{"compound": "MnGa2Se4 (manganese selenogallate)", "space_group": "I-42m", "system": "-1.6% biaxial strain in the (001) plane", "method": "PBE", "out-of-plane strain ε⊥ for the (001) orientation [%]": 1.529}